Task: estimate the OFR2 result for a neutral vacant rhodium site (Va_{Rh}) in Rh-Pd-Sn compound Rh2PdSn [I4/mmm] (32-atom cell, from the pure elements) (remark: doubtful: it includes the strain energy of another functional's geometry).
Answer: formation enthalpy 0.58 eV

Task: estimate the DFT-PBEsol result for neutral interstitial potassium (K_{i}) in KAsSeO6 [P312] (27-atom cell).
Answer: calculated largest eigenvalue gap in the neighborhood of the Fermi level 2.551 eV and calculated gap between the highest occupied and lowest unoccupied levels 0.000 eV

Q: What does rev-vdW-DF2 give for gold-site nickel (Ni_{Au}) (12-fold site) in Au-Ag compound Au6Ag [P4/mmm] (1 in 24)?
A: The electronic DOS in a window of about ±0.4 eV centered on the Fermi energy is 0.388 states/eV per atom.

Task: estimate the MACE-MPA-0 (machine-learned potential) result for Si4CSn3 [Cm].
Answer: θ_D from the mean sound velocity 259.6 K

Q: What does PET-OMat-S (machine-learned potential) give for BaCuAsS4 [I-4]?
A: The formation energy per atom is -0.70 eV/atom.

Q: What does DFT-r2SCAN give for hafnium-site copper (Cu_{Hf}) in tetragonal strontium hafnate (1 in 6)?
A: The total magnetization of the cell is 1 μB and the highest spin magnetic moment among all atomic sites is 0.597 μB.

Task: estimate the vdW-DF2 result for a neutral tantalum-on-molybdenum antisite (Ta_{Mo}) (next to 4 Mo and 4 Nb) in ordered Ta0.5Nb0.5Mo [Pmmm] (32-atom cell, from the pure elements) (remark: doubtful: it includes the strain energy of another functional's geometry).
Answer: formation enthalpy 0.25 eV

Task: estimate the DFT-r2SCAN result for copper germanium telluride (Cu2GeTe3) [Cm].
Answer: compression modulus 55 GPa

Task: estimate the DFT-r2SCAN result for a neutral Zr interstitial in Zr2NiAl8 [P4/mmm] (44-atom cell).
Answer: maximum host-atom displacement Δr_max 0.663 angstrom

Q: What does DFT-HSE06 give for the (11-20) surface of rubidium zinc phosphide RbZnP [P-6m2] (10.1 Å film)?
A: The mean nearest-neighbor separation is 2.630 angstrom, the geometric slab thickness excluding atomic radii is 9.403 angstrom and the shortest interatomic contact is 2.203 angstrom.

Q: What does LMBJ give for Li2MoOF5 [Cm]?
A: The highest spin magnetic moment among all atomic sites is 1.028 μB.

Q: What does HSEsol give for MgHg3SeTe3 [Pmm2]?
A: The orientationally averaged effective hole mass (harmonic average) is 0.370 m₀.

Q: What does r²SCAN+SOC give for arsenic-site antimony (Sb_{As}) (site 2 of 2) in Ca8As5S [I-4] (1 in 10)?
A: The electronic DOS in a window of about ±0.4 eV centered on the Fermi energy is 0.430 states/eV per atom.

Task: estimate the DFT-PBEsol result for a neutral vacant yttrium site (Va_{Y}) (13-fold site) in Y-Ni compound Y8Ni [P-62m] (27-atom cell, Ni-rich).
Answer: formation enthalpy 1.65 eV

Q: What does HLE16 give for the (100) surface of InGaSSe [Pmn21] (7.8 Å film)?
A: The calculated lowest direct band-gap energy E_dir is 1.477 eV.

Q: What does DFT-r2SCAN give for the (100) surface of ordered ZrIn0.5Al0.5 [I4/mmm] (6.5 Å film)?
A: The WF is 3.85 eV.